1. rhombohedral Fe₃Co₃Si₂ (R3m, rhombohedral): MS2 theoretical electronic band gap 0.00 eV
2. monoclinic Sb₄SeTe₅ (C2/m, monoclinic), [100] axis strained by -1.5%, remaining dimensions unchanged: LDA nearest-neighbor distance averaged over all atoms 2.987 Å, shortest Te–neighbor distance in the first coordination shell 2.972 Å, distance from Te to its farthest first-shell neighbor 3.087 Å
3. tetragonal SiGe₃ (P4̄m2, tetragonal), (001) in-plane biaxial strain of -1%: GFN1-xTB (tight binding) (remark: doubtful: the gap is so narrow that the bands may be crossed or inverted) theoretical E_g (direct) 0.317 eV
4. Zr2Se3S3, sheet: r2SCAN (remark: doubtful) E_vac − E_CBM 4.76 eV
5. hexagonal TiCo₂ (P6₃/mmc, hexagonal): r2SCAN (remark: doubtful: it includes the strain energy of another functional's geometry) E_form -0.23 eV per atom
6. monoclinic Ba₂RuMnO₆ (C2/m, monoclinic): PBE+U largest atomic spin magnetic moment 4.450 μB
7. InSbSe₃, atomically thin sheet, keeping the BiSbSe₃ lattice: HSEsol theoretical electronic band gap 1.09 eV
8. β-disodium disulfide (P6₃/mmc, hexagonal), +3% biaxial (0001) strain at constant perpendicular cell length: r2SCAN conduction-band effective mass 0.59 m_0